Calculated properties

Formula & Space group & Method & Volume per atom [Å^3/atom] \\
\hline
Y4Sb3S & Pmm2 & r2SCAN & 29 \\
Zr3CrN4 & R-3m & PBEsol & 11 \\